Computed values

bare silicon (001) wafer surface, 2×1 reconstructed, reaction SiH3Cl(g) → SiH2Cl* + H* (dissociative adsorption) at the two atoms of one dimer (bare Si and bare Si), periodic surface cell, 2.36 nm² | r2SCAN+rVV10 | change in activation energy on including ZPE, with the adsorbed state as the initial state: -0.02 eV | ZPE contribution to the saddle-point energy relative to the separated reactants: 0.01 eV | zero-point energy correction to the adsorption energy before reaction: 0.02 eV | zero-point correction to ΔE_rxn, from the separated reactants to the product: 0.04 eV
amorphous SiO2 with 4.1 OH per nm², etch step (*O)3Si(OH) + HF(g) + NH3(g) → (*O)3SiF + H2O(g) + NH3(g) (HF replacing OH, with NH3 as the proton's relay), at a site where one Si atom starts bonded to O at 1.59, O at 1.61, O at 1.64, O at 1.65 Å, 1.45 nm² cell | r2SCAN+rVV10 (remark: one patch of a glass that a learned potential made; one site of one small amorphous model; the saddle covers only part of the step; the surface is metastable, as it has a lower form) | ZPE(TS) − ZPE(adsorbed state): 0.01 eV | change in zero-point energy from the separated reactants to the transition state: 0.18 eV